r2SCAN meta-GGA predicts that IrCuAl$_4$ in I422 has a computed energy gap of 0.00 eV.